DFT results

orthorhombic HfTi<sub>2</sub>Mo intermetallic (space group Immm, no. 71) by MACE-MPA-0 (machine-learned potential) (remark: without LO-TO splitting) => highest zone-center phonon 232 cm⁻¹
Hg4ZnSe2Te3 (space group R3m) by Stillinger-Weber (force field) (remark: without LO-TO splitting) => highest zone-center phonon 289 cm⁻¹
hexagonal MgGeSe<sub>2</sub> (space group P6<sub>3</sub>mc, no. 186), at the lattice parameters of MgGeS<sub>2</sub> by r²SCAN+rVV10 (remark: without LO-TO splitting) => highest zone-center phonon 391 cm⁻¹
tetragonal Nb<sub>5</sub>Mo<sub>3</sub> intermetallic (space group P4/mmm, no. 123) by HSE (remark: without LO-TO splitting) => highest zone-center phonon 260 cm⁻¹
orthorhombic Al<sub>6</sub>P<sub>5</sub>As (space group C222, no. 21), at a pressure of 2 GPa by GGA-PBEsol (remark: without LO-TO splitting) => highest zone-center phonon 452 cm⁻¹
monoclinic strontium lead sulfide (Sr<sub>2</sub>PbS<sub>4</sub>) (space group P2<sub>1</sub>/m, no. 11) by PET-MAD-S 1.6 (machine-learned potential) (remark: without LO-TO splitting) => highest zone-center phonon 352 cm⁻¹
tetragonal magnesium zirconium rhodium germanide (Mg<sub>2</sub>ZrRh<sub>4</sub>Ge) (space group P4/mmm, no. 123) by SevenNet-0 (machine-learned potential) (remark: without LO-TO splitting) => highest zone-center phonon 329 cm⁻¹
Ta6O (space group C2/m), +1.2% biaxial strain in the (001) plane by r²SCAN (remark: without LO-TO splitting) => highest zone-center phonon 640 cm⁻¹
monoclinic Pb<sub>4</sub>Se<sub>2</sub>STe (space group Cm, no. 8), +2% axial strain in the [001] direction by PET-MAD-S 1.6 (machine-learned potential) (remark: without LO-TO splitting) => highest zone-center phonon 170 cm⁻¹
cubic Rh<sub>2</sub>CuSn intermetallic (space group Fm-3m, no. 225), at the lattice parameters of Rh<sub>2</sub>CuGe by GGA-PBEsol (remark: without LO-TO splitting) => highest zone-center phonon 268 cm⁻¹
hexagonal Sc<sub>2</sub>SbBi (space group P6<sub>3</sub>/mmc, no. 194) by LDA (remark: without LO-TO splitting) => highest zone-center phonon 253 cm⁻¹
monoclinic Mg<sub>3</sub>RbCsSiAs<sub>4</sub> (space group P2, no. 3), +4.5% [010]/[100] shear strain by r²SCAN (remark: without LO-TO splitting) => highest zone-center phonon 379 cm⁻¹